{"compound": "AuSn4Sb2", "space_group": "C2/m", "system": "(100) surface, 5.9 Å film", "method": "DFT (r2SCAN)", "density of states within about 0.2 eV of the Fermi level [states/eV per atom]": 0.234}
{"compound": "BaSn5Te6", "space_group": "C2/m, monoclinic", "method": "DFT (LDA)", "hole mass (harmonic mean over directions) [m_e]": 0.118}
{"compound": "MgLa2IrO6(010) slab", "space_group": "P21/c, monoclinic", "system": "slab thickness = 11.2 Å", "method": "r²SCAN+D3(BJ)", "ionization energy [eV]": 4.5}
{"compound": "La2Cu3Ga6", "space_group": "P31m", "system": "neutral Cu-on-Ga antisite (3-fold site), 33-atom cell, from the pure elements", "method": "PET-MAD-S 1.6 (machine-learned potential)", "formation energy [eV]": 1.0}